## HfO2 (Pca21), F on O's site, on the O site with 3 Hf neighbours at a mean 2.10 Å, net spin 0 μB at charge +1 and 1 μB at charge 0
HISS results
remark: one charge is never the lowest (negative U); the host itself traps this carrier about as well; this method missed its lab check
transition level above valence band (+1/0): 6.41 eV
transition level below conduction band (+1/0): 0.56 eV

## diamond cubic Si (Fd-3m), K on Si's site
HSE06 hybrid DFT results
remark: not converged with the cell's size
transition level above valence band (0/-1): 0.89 eV
transition level below conduction band (0/-1): 0.25 eV

## 4H-SiC (P63mc), F on C's site next to a vacancy of Si, on the hexagonal site of Si and the quasi-cubic site of C, net spin 1 μB at charge -2 and 0 μB at charge -3, in a metastable form at charge -3
DD-r²SCAN results
transition level above valence band (-2/-3): 3.06 eV
transition level below conduction band (-2/-3): 0.45 eV

## adatom of S on free-standing monolayer MoS2 (2H) under 2% biaxial compression
HSE06 hybrid DFT results
remark: such values missed their lab check
transition level above valence band (0/-1): 2.62 eV
transition level below conduction band (0/-1): -0.12 eV
transition level relative to the vacuum level (0/-1): -3.66 eV

## α-quartz SiO2 (P3221), P on O's site
G0W0@r²SCAN + r²SCAN relaxation energies results
remark: an unsure finite-size correction; the host's gap may be too narrow; not converged with the cell's size; not checked against measurements
transition level above valence band (+3/+2): 2.06 eV

## Mo_i in amorphous In2O3, energetically preferred site of each cell, arithmetic mean over cells
r²SCAN+rVV10 on r²SCAN geometries results
remark: not checked against measurements; a learned potential made the glass; charge or spin leaves the guest in some cells; a charge between them is left out, as it didn't stay on the guest; inside a band
transition level above valence band (+6/0): 1.67 eV

## isolated bismuth adatom on an unsupported 2H-MoTe2 monolayer
HSE06 hybrid DFT results
remark: such values missed their lab check
transition level above valence band (+1/0): 0.37 eV
transition level below conduction band (+1/0): 1.20 eV
transition level relative to the vacuum level (+1/0): -4.84 eV

## tetragonal barium titanate (P4mm), Cu substitutional on Ti
DD-RSH-CAM results
remark: the perfect host is probably unstable at 0 K; less sure for a partly filled d or f shell; a charge may not be stable; this method missed its lab check
transition level above valence band (-2/-3): 4.09 eV
transition level below conduction band (-2/-3): 0.27 eV

## Al_i in amorphous Si4O5N2, energetically preferred site of each cell, arithmetic mean over cells
r2SCAN meta-GGA results
remark: not checked against measurements; a learned potential made the glass; charge or spin leaves the guest in some cells
transition level above valence band (+3/+2): 0.07 eV
transition level above valence band (+2/+1): 0.13 eV
transition level above valence band (+1/0): 2.41 eV

## hexagonal lanthanum oxide, Co substitutional on La, minimum-energy configuration at every charge state
HSE06 hybrid DFT results
remark: not checked against measurements
transition level above valence band (0/-1): 2.12 eV
pressure coefficient of the transition level's height above the valence band (0/-1): 8 meV/GPa
pressure coefficient of the transition level's depth below the conduction band (0/-1): -3 meV/GPa

## C interstitial within a freestanding 2H-WS2 monolayer
r²SCAN+rVV10+SOC results
remark: the same atoms are lower as another defect; such values missed their lab check
transition level above valence band (+2/0): -0.21 eV
transition level below conduction band (+2/0): 1.93 eV
transition level relative to the vacuum level (+2/0): -5.94 eV

## rhombohedral indium gallium zinc oxide (ZnInGaO4) (R3m), Cr substitutional on Zn
HSE06 hybrid DFT results
remark: less sure for a partly filled d or f shell; the host's gap may be too narrow; this method missed its lab check
transition level above valence band (+2/+1): 1.92 eV
transition level below conduction band (+2/+1): 1.12 eV

## Re substituting for B in free-standing single-layer h-BN
r²SCAN+rVV10 results
remark: such values missed their lab check
transition level above valence band (+1/0): 1.41 eV
transition level relative to the vacuum level (+1/0): -4.63 eV
transition level above valence band (0/-1): 4.57 eV
transition level relative to the vacuum level (0/-1): -1.47 eV

## monoclinic zirconia, Cl in an interstitial position
HSE06 hybrid DFT results
remark: a lower state may be missing; the host's gap may be too narrow; this method missed its lab check
transition level above valence band (+3/+1): 1.36 eV
transition level below conduction band (+3/+1): 3.91 eV
transition level above valence band (+1/-1): 1.96 eV
transition level below conduction band (+1/-1): 3.31 eV

## Ru on Mo's site in free-standing monolayer 2H-MoSe2
r²SCAN+rVV10+SOC results
remark: such values missed their lab check
transition level above valence band (0/-1): 1.47 eV
transition level below conduction band (0/-1): -0.01 eV
transition level relative to the vacuum level (0/-1): -4.01 eV

## 2H-tungsten diselenide, Rh substitutional on W
DD-RSH-CAM results
remark: less sure for a partly filled d or f shell
transition level above valence band (+1/0): 0.49 eV
transition level below conduction band (+1/0): 1.02 eV
transition level above valence band (0/-1): 0.79 eV
transition level below conduction band (0/-1): 0.72 eV

## ZB gallium arsenide, Ti substitutional on Ga
G0W0@r²SCAN + r²SCAN relaxation energies results
remark: spin-orbit coupling matters here, and is left out; less sure for a partly filled d or f shell; not converged with the cell's size; not checked against measurements
transition level above valence band (+1/0): 0.73 eV
expt.: GaAs (F-43m): defect level above the valence band = 0.6 eV (for Ti, donor, substitutional, DLTS)

## beta-silicon nitride, C substitutional on Si, minimum-energy configuration at every charge state
HSE06 hybrid DFT results
remark: not checked against measurements
transition level above valence band (0/-2): 4.27 eV
pressure coefficient of the transition level's height above the valence band (0/-2): 30 meV/GPa
pressure coefficient of the transition level's depth below the conduction band (0/-2): -16 meV/GPa

## diamond-cubic germanium, Ru in an interstitial position
r²SCAN with HSE06 band edges results
remark: an unsure finite-size correction; a lower state may be missing; spin-orbit coupling matters here, and is left out; less sure for a partly filled d or f shell; this method missed its lab check
transition level above valence band (0/-1): 0.38 eV
transition level below conduction band (0/-1): 0.38 eV

## monoclinic ordered In0.125Al0.875N (Cm), C substitutional on N, chemically ordered alloy, 2a site, 4 Al neighbors, mean bond length 1.92 Å
G0W0@r²SCAN + r²SCAN relaxation energies results
remark: the host's gap may be too narrow; not converged with the cell's size; not checked against measurements
transition level above valence band (0/-1): 1.81 eV

## YAl3N4 (Cm), Mg on Al's site, an ordered alloy, on the 2a site with 4 N neighbours at a mean 1.95 Å
HSE06 hybrid DFT results
remark: the host's gap may be too narrow; not checked against measurements
transition level above valence band (+1/-1): 0.85 eV
transition level below conduction band (+1/-1): 2.89 eV

## rutile tin dioxide (P42/mnm), Y substitutional on Sn, minimum-energy configuration at every charge state
DD-r²SCAN results
remark: not checked against measurements
transition level above valence band (+1/0): 0.95 eV
pressure coefficient of the transition level's height above the valence band (+1/0): -3 meV/GPa
pressure coefficient of the transition level's depth below the conduction band (+1/0): 56 meV/GPa

## Bi_Ga in free-standing monolayer GaS
r²SCAN+rVV10+SOC results
remark: such values missed their lab check
transition level above valence band (+2/+1): -0.14 eV
transition level below conduction band (+2/+1): 2.95 eV
transition level relative to the vacuum level (+2/+1): -6.63 eV
transition level above valence band (+1/0): 0.48 eV
transition level below conduction band (+1/0): 2.32 eV
transition level relative to the vacuum level (+1/0): -6.01 eV

## HfZrO4 (Pc), Co on Hf's site, net spin 3 μB at charge -2 and 2 μB at charge -3
r2SCAN meta-GGA results
remark: the host itself traps this carrier about as well; this method missed its lab check
transition level above valence band (-2/-3): 4.25 eV
transition level below conduction band (-2/-3): 0.22 eV